Computed values

At the PBEsol level, a neutral aluminum self-interstitial (Al_{i}) in chalcopyrite CuAlSe2 (32-atom simulation cell) shows a largest atomic shift in the host crystal of 2.270 Å.
At the PBEsol level, Si [C2/m] shows a calculated smallest direct gap of 0.412 eV. In experiments on Si (Fd-3m), the smallest direct gap is 3.5 eV (approximate value).
At the PBEsol level, cubic Sn4As3P [Pm-3m, cubic] shows a formation energy from the elements of -0.1 eV atom⁻¹.
According to PBE+U, nitrogen at the oxygen position (N_{O}) (site 3 of 5) in monoclinic NbVO5 [Cc, monoclinic] (5% N substitution) has a calculated widest DOS gap near the Fermi level E_F of 0.877 eV and a calculated HOMO-LUMO gap of 0.833 eV.